Simulation summary

thermal ALD of Ru on Ru(0001) from Ru(hfac)2(CO)2, then AlH3(N(CH3)3), doses: 10 Pa for 2 s then 100 Pa for 10 s, with 5 s purges, hfac: hexafluoroacetylacetonate
functional: a mean-field microkinetic model on r2SCAN+rVV10//rev-vdW-DF2 (worse than guessing on published processes)
remark: this model missed its lab check; the model has no sink for the precursor's carbon, so any that stays limits growth; the cycles deposit an excess of the co-reactant's metal, with solid AlF3 favoured; the co-reactant alone keeps depositing its own metal; not yet steady
net Ru atom uptake per ALD cycle at 200 °C: 0.00 atoms/nm²